{"formula": "Bi2ScS4Cl", "sg": "#12", "case": "(010) face, t_film = 9.8 Å", "xc": "vdW-DF-cx", "electron affinity [eV]": 4.77}